Crystal & Space group & Case & Functional & Result \\
\hline
C & Fd-3m & N on C's site at the intrinsic stacking fault on (111), charge 0, with its carrier, as in a heavily doped crystal & r2SCAN meta-GGA & magnetic moment of N at the site nearest the fault plane 0.17 μ_B; magnetic moment of the nitrogen atom at a site remote from the fault plane 0.18 μ_B \\
Co & Fm3̄m, #225 & atomic N adsorbate on the (111)-oriented surface, unreconstructed stepped (332) surface, 11.3 Å wide terraces, close-packed B steps with triangular microfacets, N adsorbed in hcp hollows at the terrace center every 7.3 Å parallel to the step, each bound to 3 terrace Co & r2SCAN+rVV10 on rescaled PBEsol geometries & magnetic moment on the N atom 0.1 μ_B \\